Cu2CdGeTe2S2 (C2) by DFT-r2SCAN → density ρ 5.50 g cm⁻³, energy above the convex hull of competing phases 42 meV per atom, cohesive energy 3.24 eV atom⁻¹
RuSeS (P213) by DFT-r2SCAN → density ρ 7.21 g cm⁻³, energy above the convex hull of competing phases 18 meV per atom, cohesive energy 4.52 eV atom⁻¹
Ca5V3O13 (P-3) by r2SCAN+U → density ρ 3.27 g cm⁻³, energy above the convex hull of competing phases -11 meV per atom
trigonal KZnBe3AsTe3 (P3m1, trigonal) by DFT-r2SCAN → density ρ 4.57 g cm⁻³, energy above the convex hull of competing phases 58 meV per atom, cohesive energy 3.10 eV atom⁻¹
orthorhombic LiMgGaO3 (Cmc2_1, orthorhombic) by r2SCAN+rVV10 → density ρ 3.76 g cm⁻³, energy above the convex hull of competing phases 75 meV per atom, cohesive energy 4.92 eV atom⁻¹
rhombohedral BiAl(BO3)2 (R-3, rhombohedral) by DFT-r2SCAN → density ρ 5.76 g cm⁻³, energy above the convex hull of competing phases 3 meV per atom, cohesive energy 6.01 eV atom⁻¹
K2La4O4Te3 (I4/mmm) by DFT-r2SCAN → density ρ 5.51 g cm⁻³, energy above the convex hull of competing phases 66 meV per atom, cohesive energy 5.50 eV atom⁻¹
trigonal Tl2S (P31m, trigonal) by DFT-r2SCAN → density ρ 7.96 g cm⁻³, energy above the convex hull of competing phases -101 meV per atom, cohesive energy 2.81 eV atom⁻¹ [expt.: Tl2S (R-3): cohesive energy = 2.52 eV per atom (heats of formation); Tl2S (carlinite, R-3): density = 8.39 g/cm³ (single crystal)]
tetragonal Ru3Ta4O14 (P4_2/mnm, tetragonal) by DFT-r2SCAN → density ρ 8.73 g cm⁻³, cohesive energy 6.65 eV atom⁻¹, N(EF) 0.226 per eV per atom
AlF3 (P-1) by DFT-r2SCAN → density ρ 3.20 g cm⁻³, cohesive energy 5.40 eV atom⁻¹ [expt.: AlF3 (R-3c): density = 3.197 g/cm³ (293 K), cohesive energy = 510 kcal/mol (298 K)]
TlLu7Ge4O20 (P1) by DFT-r2SCAN → density ρ 7.66 g cm⁻³, energy above the convex hull of competing phases 30 meV per atom, cohesive energy 6.16 eV atom⁻¹
rhombohedral CaTaN2 (R-3m, rhombohedral) by DFT-r2SCAN → density ρ 8.61 g cm⁻³, cohesive energy 6.34 eV atom⁻¹, N(EF) 0.306 per eV per atom
triclinic Ba13Bi11O36 (P-1, triclinic) by DFT-r2SCAN → density ρ 7.71 g cm⁻³, energy above the convex hull of competing phases 2 meV per atom, cohesive energy 4.60 eV atom⁻¹, N(EF) 0.13 per eV per atom
tetragonal BaRu2Ga6 (I4/mmm, tetragonal) by DFT-r2SCAN → density ρ 7.66 g cm⁻³, energy above the convex hull of competing phases 123 meV per atom, cohesive energy 3.88 eV atom⁻¹, N(EF) 0.36 per eV per atom
orthorhombic PbHfO3 (Pnma, orthorhombic) by DFT-r2SCAN → density ρ 9.62 g cm⁻³, energy above the convex hull of competing phases 112 meV per atom, cohesive energy 6.21 eV atom⁻¹
rhombohedral SrScZr2N4 (R-3m, rhombohedral) by DFT-r2SCAN → density ρ 5.90 g cm⁻³, energy above the convex hull of competing phases 7 meV per atom, cohesive energy 6.37 eV atom⁻¹, N(EF) 0.17 per eV per atom